Within a collision-limit estimate on PBE0-D3(BJ), the gas-phase reaction [Zr(vinyl)4]2 → 2 Zr(vinyl)4 (remark: not checked against measurements; at the collision or kT/h limit) is found to have a log₁₀ of the upper-bound high-pressure-limit rate coefficient in s⁻¹ at 200 °C of 13.0. Within HSE06 ΔSCF on r2SCAN geometries, the oxygen-boron pair (O_{i}–B_{Si}) in c-silicon (charge -1, atom: O with 2 Si at 1.61 to 1.62 Å, part of the defect) (remark: such values missed their lab check; one k-point can split like atoms by about 0.3 eV) is found to have a ΔEB(O 1s) relative to O_i (q = 0) of -0.40 eV. RhCl3* ⟶ RhCl2* + Cl* at the Si-terminated (011) facet of RhSi (MnP structure type, lattice constants b < a < c) was studied in optB88-vdW//rev-vdW-DF2 (remark: this method puts whole depositions too far uphill), where its reaction energy with each species adsorbed separately equals -0.82 eV. Within r2SCAN+rVV10, the reaction Al(CH3)3(g) → Al(CH3)2* + CH3* (dissociative adsorption; Al(CH3)2 goes to the As atom and CH3 to the Ga atom) at the two atoms of one dimer (bare Ga and bare As) on clean GaAs(001)-c(4×4)α (the dimer is the middle one of its block, 1.28 nm² cell) is found to have a zero-point vibrational contribution to the activation energy out of the adsorbed precursor state of -0.01 eV, a change in the transition-state energy on including ZPE, versus separated reactants of 0.07 eV, a ΔZPE_ads before reaction of 0.08 eV and a change in the product's energy relative to the separated reactants on including ZPE of 0.08 eV. calcium- and hafnium-codoped wurtzite AlN, with 16.7% and 16.7% of cation sites occupied, respectively ((0001) film, -1% epitaxial strain, one Al32Ca8Hf8N48 SQS supercell, single-domain state) was studied in LDA (remark: the same calculation in r2SCAN+rVV10 missed its lab check), where its substrate-clamped piezoelectric constant d33,f in the out-of-plane direction equals 7.46 pm/V. grain-boundary Bi in fcc Cu (Σ17 symmetric tilt, (410) plane, [001] axis) (solute swapped for a Cu atom 2.2 Å from the plane of the boundary, one per 0.79 nm² of boundary area) was studied in r2SCAN (remark: this method missed its lab check), where its solute segregation energy, referenced to a substitutional site in bulk Cu (negative values favour segregation) equals -0.68 eV. The reaction O-H* + InMe3 → O-InMe2* + CH4 (first ligand exchange) on hydroxylated α-cristobalite SiO2(101) with 4.9 single silanols per nm² (A = 1.63 nm² per surface cell) was studied in rev-vdW-DF2//r2SCAN+rVV10 (remark: r2SCAN+rVV10 missed its lab check on barriers), where its activation barrier from the adsorbed state equals 0.55 eV, its saddle-point energy relative to the separated reactants equals -0.14 eV, its Ea,rev (from adsorbed products) equals 1.77 eV and its overall activation energy, largest rise from any state to a later one, with desorption included equals 0.55 eV. Within r2SCAN on r2SCAN+rVV10 geometries, an O atom (bonded to C, and to Al and Ru of the surface) of intact adsorbed hexafluoroacetylacetone (enol) on bare RuAl(110) (coverage 1.00 per nm²) is found to have an atoms-in-molecules (AIM) charge on O in the ground state of -1.27 e, a Bader charge on O in the core-hole state, including the charge of the hole of -0.81 e and a core-hole-induced increase in the adsorbate's Bader electron count (overestimates CT) of 0.63. The reaction HfCl4 → HfCl3* + Cl* (dissociative adsorption) on W(110) clean surface (A = 1.13 nm² per surface cell) was studied in r2SCAN+rVV10 (remark: this method missed its lab check on barriers; a lower path may exist), where its activation barrier from the adsorbed state equals 0.08 eV, its saddle-point energy relative to the separated reactants equals -3.02 eV, its reverse barrier equals 0.01 eV and its overall activation energy, largest rise from any state to a later one equals 0.08 eV. Within scalar-relativistic CCSD(T), a single gas-phase pair of neutral P and Co atoms (lowest-energy electronic solution found, vs. two non-interacting atoms) (remark: not checked against measurements; less sure, as one determinant describes the pair poorly) is found to have a pair potential V(r) at r = 1.8 Å of -1.018 eV. Within LDA, magnesium- and silicon-codoped wurtzite GaN, with 8.33% and 8.33% of cation sites occupied, respectively ((0001) film, 0% epitaxial strain, one Ga40Mg4Si4N48 SQS supercell, single-domain state) (remark: not checked against measurements) is found to have a stiffness matrix element C11 of 353 GPa, a stiffness matrix element C12 of 135 GPa, a stiffness matrix element C13 of 101 GPa, a stiffness matrix element C33 of 384 GPa and a stiffness matrix element C44 of 93 GPa. Within r2SCAN+rVV10 on r2SCAN geometries, one impact of a neutral 25 eV Ar atom on Si0.5Ge0.5(100)-p(2×2) (clean, buckled dimers) (incident along the normal, aimed at a point 0.1 Å from the middle of the widest gap between the top atoms, on a line that passes 0.51 Å from Ge 2.9 Å below the top and 1.52 Å from Ge 4.3 Å below the top, slab at 0 K, at the moment of the greatest force on the projectile) (remark: not checked against measurements; one trajectory, not a mean) is found to have a potential energy with respect to the substrate at rest and the projectile at infinite separation of 15.34 eV. The reaction Mo(CO)6 → Mo(CO)5* + CO* at a full inhibitor layer of C6H6 (bound by C6H6 → C6H5* + ½ H2; 2.6 per nm²), less one molecule per cell, on clean Mo(110) surface (A = 1.54 nm² per cell) was studied in rev-vdW-DF2//r2SCAN+rVV10 (remark: not checked against measurements), where its reaction energy to the adsorbed products, relative to the separated reactants equals -4.21 eV. A Zn atom (bonded to 5 O; 2.70 Å from the defect) at interstitial H (charge -1; as a hydroxyl; nearest metals Zn at 2.4 Å, Zn at 2.5 Å, Zn at 2.6 Å, Zn at 2.6 Å and Zn at 2.7 Å) in amorphous oxide of In and Zn in the atomic ratio 1:3 was studied in r2SCAN (remark: not checked against measurements; a learned potential made the glass; it may ionize in a larger cell; metals trap two of the electrons, and in HSE06 such forms are almost never as stable as charge +1; without the cell's charged background, about 0.2 eV higher per unit of positive charge; with the core hole its sign may differ), where its initial-state chemical shift of the Zn 1s binding energy from its mean in the defect-free film equals 0.25 eV and its Zn 1s BE shift (initial state only, same atom, defective minus pristine) equals 0.05 eV. Within LAK on r2SCAN geometries, an O atom (neighbours Zn at 1.90 Å (which has 4 O), Zn at 1.91 Å (3 O), In at 2.03 Å (6 O); 2.78 Å from the defect) at interstitial H (charge -1; as H on metal; nearest metals Zn at 1.7 Å, In at 1.9 Å, In at 3.4 Å, Zn at 3.5 Å and Ga at 3.5 Å) in amorphous InGaZnO4 of low density (4.75 g/cm³) (remark: such values missed their lab check; a learned potential made the glass; usually not the lowest form at this charge; includes a lasting rearrangement of the glass) is found to have a NQCC C_Q for ¹⁷O of 4.37 MHz and a ηQ of 0.07. Within ωB97M-V/SMD//B3LYP-D4, the aqueous oxidation of the Si-C bond of Si(OH)3-CH3 (a cluster model of a low-k organosilicate) by peracetic acid (explicit solvation by 3 extra waters, 1 molar etchant, oxidation in more than one elementary step) (remark: this method missed its lab check; probably too high, as this functional overestimates saddles with a long O-O bond) is found to have a gas-phase electronic component of the free-energy barrier at 25 °C of 93.8 kJ mol⁻¹, a continuum solvation component of the Gibbs free energy barrier at 25 °C of 0.8 kJ mol⁻¹, a zero-point component ΔE_ZPE of the Gibbs activation energy at 25 °C of 8.0 kJ mol⁻¹, a thermal enthalpy term ΔH‡_therm of the Gibbs energy of activation at 25 °C of -5.0 kJ mol⁻¹ and a −TΔ‡S (25 °C) of 63.3 kJ mol⁻¹. a substitutional chlorine impurity (Cl_O) in an amorphous oxide of In and Ga in the atomic ratio 3:1 (mean over sites, Fermi level at the conduction band minimum, against ½Cl2 and ½O2) was studied in HSE06 (remark: a learned potential made the glass; not checked against measurements; some sites trap no further electrons), where its ΔEf (charge +1) equals 2.06 eV. Within PBE0-D3(BJ)//ωB97X-D3(BJ), the gas-phase dissociative electron attachment e⁻ + EtOH → CH3CHOH + H⁻ (parent molecule: ethanol) (remark: not checked against measurements) is found to have a thermodynamic energy threshold E_thr at 0 K of 3.23 eV. Within r2SCAN+rVV10 with HSE06 band edges, a nitrogen interstitial (N_{i}) in 2H-molybdenum diselenide (under the most favourable growth conditions for the dopant, Δμ_N = -1.03 eV relative to the elemental phase) (remark: not converged with the cell's size; a lower state may be missing; not checked against measurements) is found to have a defect formation energy ΔHD,q (q = +1, EF = EV) of 3.34 eV. Co at the coincidence interface of Ru(0001) with O-terminated α-quartz SiO2(0001) (one solute atom per 0.82 nm², matched at 13:4 surface cells, rotated by 13.9°, SiO2 strained by -0.9% and -0.9%) was studied in PBEsol (remark: the same calculation in r2SCAN missed its lab check; an idealized interface, with no sites tried inside the SiO2; the fracture surfaces are metastable; the bare oxygen-rich face may have a lower form), where its change in ideal work of separation per segregant atom, Rice-Wang thermodynamic model, segregant on the Ru fracture surface (negative if embrittling) equals 0.23 eV. Within ωB97M-V//ωB97X-D3(BJ), the gas-phase dissociation SbHCl⁺ → SbH⁺ + Cl (remark: not checked against measurements) is found to have a dissociation energy (T = 0 K) of 3.27 eV. Si (Fd-3m) with C on 0.463% of the Si sites (2.3×10²⁰ cm⁻³) (periodic array of neutral dopants, at the undoped r2SCAN lattice, no spin-orbit coupling) was studied in TASK on r2SCAN geometries (remark: the same calculation in HSE06 missed its lab check), where its calculated bandgap shift upon doping, measured between the host-like band edges equals 0.003 eV. Within transition-state theory on RPBE//r2SCAN+rVV10, the reaction Cl* + H* → HCl(g) (recombinative desorption) at the two atoms of one dimer (Si-Cl and Si-H) on H-precovered Si0.25Ge0.75(001)-(2×1), reaction site excepted (A = 2.51 nm² per surface cell) (remark: r2SCAN+rVV10 missed its lab check on barriers; one random arrangement of the alloy; the products lie above the transition state) is found to have a log10 of the rate coefficient for crossing the barrier, in s⁻¹, at 300 °C of -6.9, a log10 of the rate coefficient for crossing the barrier, in s⁻¹, at 400 °C of -3.8 and a log10 of the rate coefficient for crossing the barrier, in s⁻¹, at 500 °C of -1.5. A vacant P lattice site in zinc blende boron phosphide (charge state +1) was studied in HSE06 (remark: from a small supercell, whose images affect the defect strongly; a lower structure may have been missed; this charge state may not be the stable one), where its radial distance r from the vacancy site to each of the 4 nearest B atoms equals 2.10 Å.